Calculated properties

crystal & space group & case & theory & remark & result \\
\hline
ZrSi2 & Cmcm & interstitial Fe & PBEsol on r²SCAN geometries & not checked against measurements & E$_{sol}$(Fe) vs. bulk Fe -1.17 eV \\
TiSi & Pnma & Hf on Ti's site & RPBE on r²SCAN geometries & not checked against measurements & solution energy of Hf relative to bulk Hf and bulk Ti 0.09 eV \\
Al$_3$Ni$_2$ & P-3m1 & Ni-site Pt & r2SCAN & not checked against measurements & solution energy of Pt relative to bulk Pt and bulk Ni -0.90 eV \\
an extra Ni atom in amorphous silicon oxycarbide with 9% C and no H & - & charge 0, mean over cells' lowest sites & DD-PBE0 on r²SCAN geometries & not checked against measurements; the glass is a bond-switching model; this method may prefer other sites & solution energy relative to a free Ni atom -0.94 eV \\